Simulation summary

Q: What does rev-vdW-DF2//PBE0-D3(BJ) give for the gas-phase reaction OCHCHCO → OCCHCO + H (remark: not checked against measurements)?
A: The molar reaction enthalpy at 298 K is 355.2 kJ mol⁻¹.

Task: estimate the r2SCAN + Landauer transport result for Al substituting for Ru at the asymmetric 52.2° grain boundary (3 -4 0)/(2 -11 10) (Σ75) in CsCl-type RuAl (lowest arrangement found, 5.99 antisite atoms per nm²) (remark: this method missed its lab check on pure metals' clean boundaries; a lower structure may exist; may depend on the cell's size).
Answer: AR 2.70 fΩ m², mean probability of electron backscattering into the (3 -4 0) grain for incidence from that grain 78.5 %, mean probability of electron backscattering into the (2 -11 10) grain for incidence from that grain 78.6 % and area-normalised Landauer conductance, G/A 0.2913 ×10¹⁵ S/m²

Task: estimate the PBEsol on HSE06 geometries result for interstitial Ni in monoclinic HfO2 (P21/c) (charge -1, spin 1/2, about C1 symmetry, nucleus: O with 4 Hf at 2.10 to 2.26 Å and 1 Ni at 2.14 Å, 2.14 Å from the atom with the most spin) (remark: this charge is never the stable one).
Answer: ¹⁷O hyperfine coupling (A_xx + A_yy + A_zz)/3 -53.5 MHz, anisotropic part b of the ¹⁷O hyperfine interaction (A∥ = a_iso + 2b) -10.6 MHz, e²qQ/h for ¹⁷O 1.59 MHz and atomic spin population (Voronoi partitioning) 0.077 electrons

Q: What does DFT (r2SCAN) give for monoclinic (P21/c) ZrO2 with Ge on 12.5% of the cation sites, with the dopants filling adjacent cation planes in turn, normal to the polar phase's b axis (stress-free, Zr28Ge4O64 cell) (remark: not checked against measurements; the monoclinic phase is strongly distorted)?
A: The theoretical E_g (counting any defect levels) is 4.25 eV.

Q: What does r2SCAN with half a core hole give for an O atom (neighbours Zn at 1.94 Å (which has 4 O), Zn at 2.00 Å (4 O), In at 2.12 Å (6 O), In at 2.15 Å (6 O)) in amorphous ternary oxide containing indium and zinc in a mole ratio of 1 to 3 (no defects, quench #4, broadening = 1 eV, energy calibrated to expt. ZnO peak) (remark: not checked against measurements; a learned potential made the glass)?
A: The oxygen K-edge photoabsorption cross section at peak 1 of 2 is 1.13 Mb and the O K-edge absorption cross section at the 2nd of 2 peaks is 1.12 Mb.

Q: What does DFT (r2SCAN) give for KZrS2 (R-3m) (r2SCAN structure) (remark: the lattice has imaginary phonons at 295 K in one or more functionals)?
A: The ⟨v_F⟩ is 5.41 ×10⁵ m/s.

Task: estimate the CCSD(T)//ωB97X-D3(BJ) result for the gas-phase dissociative ionization e⁻ + AuMe(N2) → AuMe + N2⁺ + 2 e⁻ (remark: not checked against measurements).
Answer: thermodynamic energy threshold E_thr at 0 K 16.10 eV

Task: estimate the HISS + transition-state theory with r2SCAN prefactors result for interstitial H in amorphous In-Ga-Zn-O with an In:Ga:Zn atomic ratio of 1:1:2 (number of atoms: 162, sample index: 2) (remark: a learned potential made the glass; the activation energy is too high, to judge by measurements).
Answer: log10 of the effective defect diffusivity in cm²/s at 100 °C, Fermi level at the conduction band minimum, including trapping at charge -1 -22.5, log10 of the effective defect diffusivity in cm²/s at 200 °C, Fermi level at the conduction band minimum, including trapping at charge -1 -18.0, log10 of the effective defect diffusivity in cm²/s at 300 °C, Fermi level at the conduction band minimum, including trapping at charge -1 -15.0 and log10 of the effective defect diffusivity in cm²/s at 400 °C, Fermi level at the conduction band minimum, including trapping at charge -1 -12.9